With r²SCAN+rVV10, we obtain for the (1 1 0) surface of Ti<sub>2</sub>Ag<sub>5</sub> (I4/mmm, no. 139) (4.1 Å film) a calculated band gap E<sub>g</sub> of 0.0 eV. Calculations on CaAuInGa (C2/m, no. 12) with HISS yield a calculated band gap E<sub>g</sub> of 0.0 eV. With r²SCAN+D3(BJ), we obtain for the (1 0 0) surface of ordered Rb<sub>0.5</sub>Li<sub>0.5</sub>Br (Immm, no. 71) (10.7 Å film) a calculated band gap E<sub>g</sub> of 4.6 eV. With HISS, we obtain for NaAlSe2 (C2/m) a calculated band gap E<sub>g</sub> of 4.0 eV. Calculations on a sheet of ZnSnO3 (R3m) (1 layer) with r²SCAN+D3(BJ) yield a calculated band gap E<sub>g</sub> of 0.0 eV. Experimentally, ZnSnO3 (phase not stated) has a band gap of 3.5 eV (1e+20 carriers per cm³). Calculations on ordered Ba<sub>0.5</sub>Sr<sub>0.5</sub>Ge (Pmc2<sub>1</sub>, no. 26) with v2-sregTM yield a calculated band gap E<sub>g</sub> of 0.0 eV. With HSE, we obtain for a film, in (110) orientation, of MgZrZn<sub>2</sub> (about 12 Å thick) a calculated band gap E<sub>g</sub> of 0.0 eV. With HISS, we obtain for the (11-20) surface of Sr<sub>2</sub>P (R-3m, no. 166) (8.9 Å film) (remark: doubtful: the gap is so narrow that the bands may be crossed or inverted) a calculated band gap E<sub>g</sub> of 0.1 eV.